Simulation summary

transition-state theory on RPBE with r2SCAN+rVV10's prefactor predicts that a single Mo adatom on Au(111) (remark: the same calculation in r2SCAN+rVV10 missed its lab check on barriers; only a scale, as the barrier is under 3 kT) has a hopping rate per path in the easiest direction at 25 °C of 3.2e+11 s⁻¹, a hopping rate per path in the easiest direction at 100 °C of 4.5e+11 s⁻¹, a hopping rate per path in the easiest direction at 250 °C of 6.6e+11 s⁻¹ and a hopping rate per path in the easiest direction at 400 °C of 8.2e+11 s⁻¹.
DD-r2SCAN gives the point defect Ir_i in α-quartz SiO2 (P3221) (spin-polarized, total moment 1 μB at charge state +2 and 2 μB at charge state +1, not the lowest-energy structure but a metastable one at charge state +1) (remark: a lower electronic state was found; such values missed their lab check) a structural relaxation energy of the q = +2 state from the atomic positions of the q = +1 state of 1.56 eV, a Huang–Rhys factor S for relaxation in charge state +2 from the geometry of charge state +1 of 51, an effective phonon energy at charge +2, +2/+1 configuration coordinate of 25 meV, a structural relaxation energy of the q = +1 state from the atomic positions of the q = +2 state of 2.08 eV, a Huang–Rhys factor S for relaxation in charge state +1 from the geometry of charge state +2 of 98 and an effective phonon energy at charge +1, +2/+1 configuration coordinate of 18 meV.
PBEsol on rescaled r2SCAN geometries predicts that a freestanding (110) thin film (t = 0.63 nm) of RhAl (Pm-3m) (3 ML thick) (remark: not checked against measurements) has an energy per atom relative to the bulk crystal at 0 K of 0.551 eV atom⁻¹ and a (E − E_bulk)/A at 0 K (A the nominal surface area) of 2.12 J/m².
r2SCAN on r2SCAN+rVV10 geometries gives N on the O site at the 180° ferroelectric domain wall on the (100) plane in tetragonal PbTiO3 (biaxially clamped to SrTiO3 along a and b, defect charge state -1, located at (0, 0.5, 0.5) of the paraelectric parent cell, periodic wall area 65 Å² per defect, wall moved without bending) (remark: not checked against measurements) a clean-wall barrier for an equal wall area of 0.331 eV.
DFT (r2SCAN) gives an O atom (bonded to 2 In and 1 Ga at 1.82 to 2.19 Å) in amorphous multicomponent oxide with In, Ga and Zn cations in a mole ratio of 1:1:4 (undefected host, quenched structure no. 1) (remark: such values missed their lab check; a learned potential made the glass) a C_Q(¹⁷O) of 4.22 MHz and an EFG asymmetry parameter η of 0.44.
harmonic transition-state theory on rev-vdW-DF2 gives surface decomposition of SiClI3* to SiI3* + Cl* on the Si termination of NiSi2(111) (remark: this method missed its lab check on barriers; a lower path, on which other bonds change too, may exist) a lg(k_fwd/s⁻¹) at 200 °C of 5.9, a lg(k_fwd/s⁻¹) at 300 °C of 7.2, a lg(k_fwd/s⁻¹) at 400 °C of 8.1, a lg(k_rev/s⁻¹) at 300 °C, site-normalised, unit coverages of -4.0 and a log10 γ at 300 °C, γ = reaction probability per gas-surface collision of -4.4.
PBE0-D3(BJ)//ωB97X-D3(BJ) predicts that gaseous Zn(allyl)Me (name: (allyl)(methyl)zinc) (remark: not checked against measurements) has a first vertical ionization energy of 8.14 eV and an adiabatic ionization potential of 7.70 eV.
B2GP-PLYP-D3(BJ)//ωB97X-D3(BJ) gives the dissociation of SbHBr into SbH and Br in the gas phase (remark: not checked against measurements) a BDE(0 K) of 2.61 eV.
one-shot HSE06 on r2SCAN+rVV10 orbitals and geometries predicts that an unsupported 5-cation-layer HfO2 (101) slab cleaved from the tetragonal P42/nmc phase (indices for (a, b, c) = (3.6, 3.6, 5.2) Å, 4 H2O(ads) per 45 Å² on each side) (remark: not checked against measurements) has a bulk energy of the parent phase with respect to monoclinic P21/c bulk of 155.5 meV per cation.
r2SCAN on r2SCAN+rVV10 geometries predicts that the 180° domain wall on (100) in tetragonal PbTi0.500Hf0.500O3 (one random arrangement of 180 sites) (remark: not checked against measurements) has an areal energy density of the domain wall of 94 mJ/m² and a mean ΔEDW,mig (flat wall, single step) of 16 mJ/m².
r2SCAN ΔSCF on r2SCAN+rVV10 geometries gives a surface Co atom (bonded to 9 Co, and to Cl of the adsorbate; level with the adsorbate-free surface's top heavy atom; one of 3 alike) beside the adsorbed product of the step HfCl4 → HfCl3* + Cl* on clean Co(0001) surface (adsorbed at an areal density of 1.19/nm²) (remark: its lab check passed, but had no case like this; the product may have lower forms; about the mean of a spin-split line) a XPS chemical shift of Co 2p3/2 from the substrate component of -0.15 eV, a ΔBE_initial(Co 2p3/2) vs. substrate peak of -0.15 eV and a final-state relaxation term in BE(Co 2p3/2) − BE(substrate Co 2p3/2) of 0.00 eV.
DFT (r2SCAN) predicts that an O atom (bonded to 3 In and 1 Ga; 3.08 Å from the defect) at an O vacancy holding one H (charge -1; as H on metal; the missing O was bonded to 2 In and 2 Zn; nearest metals In at 2.1 Å, Zn at 2.2 Å, Zn at 2.3 Å, In at 2.4 Å and In at 2.8 Å) in amorphous multicomponent oxide with In, Ga and Zn cations in a mole ratio of 4:2:3 (remark: such values missed their lab check; a learned potential made the glass; it may ionize in a larger cell; metals trap two of the electrons, and in HSE06 such forms are almost never as stable as charge +1; the sign means little, as η is near 1) has a C_Q(¹⁷O) of -2.83 MHz and an EFG asymmetry parameter η of 0.98.
LAK on r2SCAN geometries gives an H atom (neighbours Zn at 1.66 Å (which has 3 O), Ga at 1.71 Å (4 O); nearest O at 2.45 and 2.51 Å) at an O vacancy holding one H (charge -1; as H on metal; the missing O was bonded to 1 In, 1 Ga and 2 Zn; nearest metals Zn at 1.9 Å, Ga at 1.9 Å, In at 2.3 Å, Zn at 2.4 Å and Ga at 3.5 Å) in low-density amorphous structure of InGaZnO4 at 5.53 grams per cubic centimetre (remark: such values missed their lab check, which had only other elements; a learned potential made the glass; it may ionize in a larger cell; metals trap two of the electrons, and in HSE06 such forms are almost never as stable as charge +1) a NQCC C_Q for ²H of 0.093 MHz and an EFG asymmetry parameter η of 0.09.
DFT (r2SCAN) gives an O atom (bonded to 3 Zn; 3.56 Å from the defect) at interstitial H (charge -1; as H on metal; nearest metals Zn at 1.7 Å, Zn at 1.7 Å, Zn at 2.9 Å, Ga at 3.0 Å and Zn at 3.3 Å) in amorphous In-Ga-Zn oxide (In:Ga:Zn = 1:3:6) (remark: not checked against measurements; a learned potential made the glass; usually not the lowest form at this charge; includes a lasting rearrangement of the glass; without the cell's charged background, about 0.2 eV higher per unit of positive charge; with the core hole its sign may differ) an initial-state O 1s core-level binding energy shift relative to the O average in the defect-free film of -0.37 eV and an initial-state O 1s core-level shift (CLS) from the same atom's binding energy in the pristine structure of -0.08 eV.
r2SCAN+rVV10 gives an unsupported 7-cation-layer Hf0.5Zr0.5O2 (100) slab cleaved from the tetragonal P42/nmc phase (indexing cell: 3.6 × 3.6 × 5.2 Å, cation order: alternating Hf/Zr planes, adsorbates: none) (remark: not checked against measurements) a bulk energy of the parent phase with respect to monoclinic P21/c bulk of 94.5 meV per cation.
rev-vdW-DF2//r2SCAN+rVV10 predicts that the reaction Zn* + 2 F* + 2 Si(CH3)3(OCH3)(g) → Zn vacancy + Zn(OCH3)2(g) + 2 SiF(CH3)3(g) at a top Zn atom (originally bonded to 4 F and 1 O) on fluorinated ZnO(10-10) in the wurtzite structure, 11.9×10¹⁴ F/cm² (cell area 1.34 nm²) (remark: r2SCAN+rVV10 missed its lab check on which materials etch; the surface is metastable, as it has a lower form) has a net reaction energy per atom removed of 1.92 eV.
HSE06 on r2SCAN+rVV10 geometries predicts that polar orthorhombic (space group No. 29) Hf0.5Zr0.5O2 co-substituted with Al (6.25% of cation sites) and Ce (3.12% of cation sites) plus compensating O-site vacancies (1.56% of O sites) (unstressed, disorder represented by a single Zr15Hf14Al2CeO63 quasirandom cell) (remark: not checked against measurements) has a computed Eg (counting any defect levels) of 3.48 eV.
r2SCAN on r2SCAN+rVV10 geometries gives a surface Ir atom (bonded to 9 Ir, and to C of the adsorbate; 0.1 Å above the adsorbate-free surface's top heavy atom) beside reacted ZnMe2 (split into CH3Zn (on Ir) and CH3 (on Ir)) on clean Ir(111) surface (adsorbed at an areal density of 0.98/nm²) (remark: other products may be lower) an Ir Bader charge (ground state) of 0.08 e and an atoms-in-molecules (AIM) charge on Ir with the core vacancy present and its charge counted of -0.11 e.
DFT (PBEsol) predicts that randomly distributed H interstitials in Mo (Im-3m) (6.0 defects per 100 lattice sites) has a DOS at EF of 0.61 states/(eV atom).
harmonic transition-state theory on optB88-vdW//rev-vdW-DF2 predicts that detachment of CH3NC(CH3)NCH2 from the Ru adatom of Ru(CH3NC(CH3)NCH2)* on Ru(10-11), with CH3NC(CH3)NCH2 remaining on the surface (remark: the same calculation in rev-vdW-DF2 missed its lab check on barriers; an earlier saddle may be higher) has a lg(k_fwd/s⁻¹) at 200 °C of 7.4, a lg(k_fwd/s⁻¹) at 300 °C of 8.3, a lg(k_fwd/s⁻¹) at 400 °C of 8.9 and a lg(k_rev/s⁻¹) at 300 °C, site-normalised, unit coverages of 5.0.
ωB97M-V//ωB97X-D3(BJ) gives the gas-phase dissociative electron attachment e⁻ + CoOI → CoO + I⁻ (remark: not checked against measurements) a thermochemical threshold Eth(0 K) of -0.29 eV.
r2SCAN+rVV10 predicts that the reaction [C4H9S]* + MoCl5 → Cl* + [C4H9S]MoCl4 at a full inhibitor layer of butanethiol (bound by BuSH → C4H9S* + ½ H2; 6.1 per nm²), less one molecule per cell, on clean Cu(111) surface (supercell area of 1.48 nm²) (remark: not checked against measurements) has a ΔEr for non-interacting reactants going to non-interacting products of -0.20 eV.
hybrid DFT (HSE06) predicts that the (C_O + V_O) complex in m-ZrO2 (charge +1, spin 1/2, on the O site with 4 Zr at a mean 2.21 Å and the O site with 3 Zr at a mean 2.09 Å, about C1 symmetry, nucleus: O with 4 Zr at 2.16 to 2.27 Å, 2.62 Å from the atom with the most spin) (remark: this charge is never the stable one; the sign means little, as η is near 1) has a CQ(¹⁷O) of 0.85 MHz and an EFG asymmetry parameter η of 0.90.
r2SCAN on r2SCAN+rVV10 geometries gives a free-standing (001) film of 6 cation layers cut from polar orthorhombic (Pca21) Hf0.5Zr0.5O2 (polar axis c, Hf and Zr in alternate planes, 1×2 cell, with 2 × (OH⁻ added on the positive face and H⁺ added on the negative face), doped with 1 La for Hf and 1 interstitial H per 53 Å² cell, dopants in the outermost cation layer at the polarization's negative face) (remark: not checked against measurements) an energy of solution of hexagonal La2O3 with uptake of H2O and formation of monoclinic HfO2 of -2.119 eV per La.
HSE06 on r2SCAN geometries (VASP) gives S on Ge's site at the coherent twin boundary on (111) in Ge (Fd-3m) (charge 0) (remark: not checked against measurements; a lower structure may be missing) an E_seg at the site nearest the fault plane, negative for binding of -0.176 eV.
transition-state theory on rev-vdW-DF2//r2SCAN+rVV10 predicts that the reaction phenol → OPh* + H* (by O-H scission, opening one of the surface's Si-N bonds) on amorphous Si3N4, surface groups: 4.3 NH2/nm² + 4.3 NH/nm² (supercell area 1.16 nm², p_gas = 10 Pa) (remark: this method missed its lab check on sticking probabilities; its edge-sharing tetrahedra may be unusually reactive; one patch of a glass that a learned potential made; the slab has a lower form) has an activation energy of the reaction from the adsorbed state, from the local Arrhenius slope at 250 °C of 1.13 eV, a log10 of the rate constant from the adsorbed state in s⁻¹ at 250 °C of 1.8, a log10 of the reverse rate constant in s⁻¹ at 250 °C of -1.0 and a log10 of the forward turnover frequency in s⁻¹ at 250 °C, neglecting the reverse reaction of -2.7.
PBE0-D3(BJ)//ωB97X-D3(BJ) gives the gas-phase dissociative ionization e⁻ + InH3(NHMe2) → InH3 + HNMe2⁺ + 2 e⁻ (remark: not checked against measurements) a thermochemical threshold Eth(0 K) of 8.92 eV.
optB86b-vdW on r2SCAN geometries predicts that the point defect v_V^× in VN (P-6m2) (element-rich limits at μi = μi(pure element) or where a vacancy formation energy reaches zero, other compounds neglected) (remark: not checked against measurements) has an E_f (V-rich) of 4.69 eV and an E_f (N-rich) of 1.96 eV.
scalar-relativistic CCSD(T) predicts that an isolated Si⁰–K⁰ atom pair (lowest-lying state found, central collision (b = 0), energy in the centre-of-mass frame) (remark: not checked against measurements) has a classical turning point at 1 eV of 2.151 Å, a classical turning point at 3 eV of 1.928 Å, a classical turning point at 10 eV of 1.551 Å, a classical turning point at 30 eV of 1.251 Å, a classical turning point at 100 eV of 0.954 Å and a classical turning point at 300 eV of 0.660 Å.
r2SCAN with semicore states gives an O atom (bonded to 1 In, 1 Ga and 2 Zn at 1.80 to 2.15 Å) in amorphous multicomponent oxide with In, Ga and Zn cations in a mole ratio of 5:1:6 (undefected host, quenched structure no. 2) (remark: such values missed their lab check; a learned potential made the glass) a C_Q(¹⁷O) of 2.58 MHz.
r2SCAN + SOC predicts that Pt5SnP (P4/mmm) (geometry optimized at the r²SCAN level) (remark: the lattice has imaginary phonons at 295 K in one or more functionals) has a ballistic conductance per unit area across the (001) plane of 0.491 ×10¹⁵ S/m², a ballistic conductance per unit area across the (100) plane of 0.367 ×10¹⁵ S/m², a ballistic conductance per unit area across the (110) plane of 0.402 ×10¹⁵ S/m², a ballistic conductance per unit area across the (101) plane of 0.422 ×10¹⁵ S/m² and a ballistic conductance per unit area across the (111) plane of 0.418 ×10¹⁵ S/m².
r2SCAN+rVV10 predicts that wurtzite AlN with B on 8.33% of the cation sites ((0001) film at -2% biaxial strain, one quasi-random Al44B4N48 cell) (remark: this method missed its lab check) has a thickness coupling coefficient kt² of 2.3 %.